Simulation summary

Ru(cymene)(chd) adsorbed on Ru(0001) (chd: 1,3-cyclohexadiene, cymene: p-cymene) was studied in rev-vdW-DF2, where its shortest bond from adsorbate C to surface Ru equals 2.24 Å, its shortest bond from adsorbate H to surface Ru equals 1.92 Å, its longest Ru-C bond length within the adsorbate equals 2.32 Å, its longest C-C bond length within the adsorbate equals 1.54 Å and its C-H bond length within the adsorbate equals 1.15 Å. Within rev-vdW-DF2, chd adsorbed on Ru/Si-terminated CsCl-type RuSi(110) (chd: 1,3-cyclohexadiene) is found to have a shortest bond from adsorbate C to surface Ru of 2.30 Å and a longest C-C bond length within the adsorbate of 1.55 Å.